First-principles data

B3LYP-D4/C-PCM gives the third transition state in the aqueous cleavage of the Si-Si bond of Si(NH2)3-SiH3 (a cluster model of silicon-rich nitride) by F⁻ (3 further explicit waters, etchant at 1 mol/L, associative path; at this point: H transfer) a length of the Si–Si bond to the leaving group of 4.729 Å and a magnitude of the unstable-mode frequency of 1405 cm^-1. HSE06 predicts that an O-vacancy–F complex near the interface of SiO2 on Si0.25Ge0.75(001) at its own relaxed lattice constant (0.0 Å into the amorphous SiO2 from interface 1) (remark: one site in one model; not checked against measurements) has a F binding energy (positive if bound) relative to interstitial F 8.6 Å into Si0.25Ge0.75, Fermi level at the Si0.25Ge0.75 VBM of 1.63 eV. DD-PBE0 on HSE06 geometries predicts that vanadium at the Ti position in rutile (titanium dioxide) (charge -1, spin 1, about D2h symmetry, nucleus: V with 6 O at 2.00 to 2.01 Å, part of the defect and with the most spin) (remark: transition-metal guests' couplings missed their lab check; the orbital term is left out, and may be large) has an isotropic ⁵¹V hyperfine coupling constant of -112 MHz and a ⁵¹V anisotropic hyperfine coupling constant b (A∥ = A_iso + 2b) of 29.4 MHz. harmonic transition-state theory on RPBE//rev-vdW-DF2 predicts that the reaction MoO2Br2* → MoO2Br* + Br* on Si-terminated tetragonal MoSi2(112) precovered with 5.6 I per nm² (1.24 nm² cell) (remark: the surface itself rearranges; the layer rearranges into a higher form than its reference, and a lower one may exist; the search may have missed a lower arrangement of the layer; may be too fast, as any rise to the separated fragments isn't counted; the reactant is unbound in this method, so this means little) has a log10 of the forward rate constant in s⁻¹ at 200 °C of 0.4, a log10 of the forward rate constant in s⁻¹ at 300 °C of 2.6 and a log10 of the forward rate constant in s⁻¹ at 400 °C of 4.1.